Simulation summary

formula & space group & theory & remark & result \\
\hline
LaScO2Se & Cmcm & MACE-MPA-0 (machine-learned potential) & without LO-TO splitting & ω_max(Γ) 600 1/cm \\
SrLiSb & P63/mmc & r2SCAN & - & heat of formation -1.13 eV/atom \\
MgZrSe2 & P6_3/mmc & SOGGA11 & - & min. optical phonon freq. at Γ (imag. as negative) 64.33 1/cm \\
Eu4GeSTe4 & I4mm & r2SCAN & - & heat of formation -1.60 eV/atom \\